Computed values

r2SCAN ΔSCF on r2SCAN+rVV10 geometries run on α-cristobalite SiO2(101) with 4.9 single silanols per nm², C atom (in C5H14OSbSiTe; bonded to 3 H and C) of the adsorbed product of the step O-Sb(OEt)2* + Te(SiMe3)2 → O-Sb(OEt)(Te(SiMe3))* + SiMe3(OEt) (earlier: Sb(OEt)3 binds at O-H and loses OEt as EtOH), coverage 0.61 per nm² (remark: not checked against measurements; the product may have lower forms) finished: initial-state part of the C 1s shift (relative to C bonded to 3 H and C in gaseous Sb(OEt)3) = 0.54 eV
r2SCAN ΔSCF on r2SCAN+rVV10 geometries run on adsorbate-free Ru(0001), C atom (bonded to H, 2 C and Ru; one of 5 alike) of intact adsorbed RuCp2, coverage 0.99 per nm² (remark: not checked against measurements; partly dissociated, with a bond stretched by over 18%) finished: initial-state part of the C 1s shift (relative to C bonded to H, 2 C and Ru in gaseous RuCp2, after adding the adsorbate-free surface's work function) = 2.11 eV
r2SCAN ΔSCF on r2SCAN+rVV10 geometries run on bare (111) surface of cubic bixbyite Y2O3, C atom (in C5HF6O2; bonded to H and 2 C) of reacted hexafluoroacetylacetone (enol) (split into C5HF6O2 (on Y) and H (on O)), coverage 0.52 per nm² (remark: not checked against measurements; other products may be lower) finished: initial-state part of the C 1s shift (relative to C bonded to H and 2 C in gaseous Hhfac) = -0.12 eV
r2SCAN ΔSCF on r2SCAN+rVV10 geometries run on bare (0001)-oriented slab of hexagonal La2O3, C atom (bonded to 3 F and C; one of 2 alike) of intact adsorbed hexafluoroacetylacetone (enol), coverage 0.83 per nm² (remark: not checked against measurements) finished: initial-state part of the C 1s shift (relative to C bonded to 3 F and C in gaseous Hhfac, a mean over 2 such atoms) = -1.04 eV
r2SCAN ΔSCF on r2SCAN+rVV10 geometries run on a-HfO2 functionalized with OH at 6.7 groups/nm², C atom (in a molecule with no bond to the surface; bonded to O and Mo; one of 6 alike) of intact adsorbed Mo(CO)6, coverage 0.84 per nm² (remark: not checked against measurements; one small patch, and a learned potential made the glass) finished: initial-state part of the C 1s shift (relative to C bonded to O and Mo in gaseous hexacarbonylmolybdenum) = 0.04 eV
r2SCAN ΔSCF on r2SCAN+rVV10 geometries run on Ir(111), with a quarter layer of O in fcc hollows (2×2), C atom (bonded to 3 H and C; one of 2 alike) of intact adsorbed iPrOH, coverage 0.98 per nm² (remark: not checked against measurements) finished: initial-state part of the C 1s shift (relative to C bonded to 3 H and C in gaseous iPrOH, a mean over 2 such atoms, after adding the adsorbate-free surface's work function) = 1.28 eV
r2SCAN ΔSCF on r2SCAN+rVV10 geometries run on adsorbate-free Cu(111), C atom (bonded to 3 H and C; one of 4 alike) of intact adsorbed SiH2(NEt2)2, coverage 0.67 per nm² (remark: not checked against measurements) finished: initial-state part of the C 1s shift (relative to C bonded to 3 H and C in gaseous SiH2(NEt2)2, after adding the adsorbate-free surface's work function) = 1.21 eV